Computed values

Y-Cd compound YCd₃ (Cmcm), r²SCAN meta-GGA geometry, axes labelled b, a, c from longest to shortest / LAK / ballistic-limit conductance per cross-sectional area, current crossing the (111) plane 0.514 ×10¹⁵ S/m²
La-Zn compound LaZn₄ (Cmcm), r²SCAN meta-GGA geometry, axes labelled b, a, c from longest to shortest / DFT-r2SCAN / ballistic-limit conductance per cross-sectional area, current crossing the (001) plane 0.489 ×10¹⁵ S/m² / ballistic-limit conductance per cross-sectional area, current crossing the (100) plane 0.400 ×10¹⁵ S/m² / ballistic-limit conductance per cross-sectional area, current crossing the (010) plane 0.395 ×10¹⁵ S/m² / ballistic-limit conductance per cross-sectional area, current crossing the (110) plane 0.402 ×10¹⁵ S/m² / ballistic-limit conductance per cross-sectional area, current crossing the (101) plane 0.449 ×10¹⁵ S/m² / ballistic-limit conductance per cross-sectional area, current crossing the (011) plane 0.475 ×10¹⁵ S/m²
As1 C1 V3 (Cmcm), r2SCAN-relaxed structure, a < c < b / DFT-HSE06 / ballistic-limit conductance per cross-sectional area, current crossing the (111) plane 0.609 ×10¹⁵ S/m²
Re3B (Cmcm), r2SCAN structure, axes a < c < b / DFT-PBEsol / ballistic-limit conductance per cross-sectional area, current crossing the (001) plane 0.826 ×10¹⁵ S/m² / ballistic-limit conductance per cross-sectional area, current crossing the (100) plane 0.926 ×10¹⁵ S/m² / ballistic-limit conductance per cross-sectional area, current crossing the (010) plane 0.549 ×10¹⁵ S/m² / ballistic-limit conductance per cross-sectional area, current crossing the (110) plane 0.905 ×10¹⁵ S/m² / ballistic-limit conductance per cross-sectional area, current crossing the (101) plane 0.940 ×10¹⁵ S/m² / ballistic-limit conductance per cross-sectional area, current crossing the (011) plane 0.772 ×10¹⁵ S/m²
rock-salt hafnium nitride / r2SCAN + spin-orbit coupling (remark: not checked against measurements) / ballistic-limit conductance per cross-sectional area, current crossing the (001) plane 1.03 ×10¹⁵ S/m² / ballistic-limit conductance per cross-sectional area, current crossing the (110) plane 1.13 ×10¹⁵ S/m² / ballistic-limit conductance per cross-sectional area, current crossing the (111) plane 1.16 ×10¹⁵ S/m² / ⟨G/A⟩ in the ballistic limit, averaged over all plane normals 1.11 ×10¹⁵ S/m²
Ba3Pb5 (Cmcm), r2SCAN structure, axes b < a < c / DFT-HSE06 / ballistic-limit conductance per cross-sectional area, current crossing the (111) plane 0.197 ×10¹⁵ S/m²
yttrium copper silicide YCu₂Si₂ (I4/mmm) / RPBE (remark: not checked against measurements) / ballistic-limit conductance per cross-sectional area, current crossing the (001) plane 0.468 ×10¹⁵ S/m² / ballistic-limit conductance per cross-sectional area, current crossing the (100) plane 0.444 ×10¹⁵ S/m² / ballistic-limit conductance per cross-sectional area, current crossing the (110) plane 0.424 ×10¹⁵ S/m² / ballistic-limit conductance per cross-sectional area, current crossing the (101) plane 0.452 ×10¹⁵ S/m² / ballistic-limit conductance per cross-sectional area, current crossing the (111) plane 0.429 ×10¹⁵ S/m² / ⟨G/A⟩ in the ballistic limit, averaged over all plane normals 0.455 ×10¹⁵ S/m²
alpha-tungsten carbide, cell and coordinates from the r²SCAN meta-GGA / DFT-PBEsol / ballistic-limit conductance per cross-sectional area, current crossing the (0001) plane 0.244 ×10¹⁵ S/m² / ballistic-limit conductance per cross-sectional area, current crossing the (101̄0) plane 0.300 ×10¹⁵ S/m² / ballistic-limit conductance per cross-sectional area, current crossing the (112̄0) plane 0.300 ×10¹⁵ S/m² / ballistic-limit conductance per cross-sectional area, current crossing the (101̄1) plane 0.303 ×10¹⁵ S/m²